Calculated properties

amorphous-phase Si4O5N2, reaction Si-N + HF → Si-F + H-N of one molecule with one Si-N bond, single representative site, d(Si–N) = 1.71 Å, attacked Si coordination: 1 O + 3 N, leaving N coordination: 3 Si, ∠Si–N–Si = 113° and 119° to the breaking bond by r²SCAN+rVV10 (remark: this method missed its lab check on reaction energies; a learned potential made the glass; the attacked bond doesn't fully break) → free energy of reaction (each gas at 1 bar, 25 °C) 0.85 eV, free energy of reaction (each gas at 1 bar, 400 °C) 1.45 eV, free energy of reaction (each gas at 1 bar, 900 °C) 2.23 eV
gas-phase reaction AlCl2(OH) → AlCl2 + OH by CCSD(T)//PBE0-D3(BJ) (remark: not checked against measurements) → bond dissociation enthalpy at 298 K 532.1 kJ/mol